crystal & case & theory & remark & reaction energy E$_{rxn}$, non-interacting separate adsorbates [eV] \\
\hline
reaction Sc(acac)2* + H* → Sc(acac)* + Hacac* on Al/Sc-terminated Al3Sc(111) & Hacac: acetylacetone (enol), acac: acetylacetonate & rev-vdW-DF2 & this method puts whole depositions too far uphill & 1.80 \\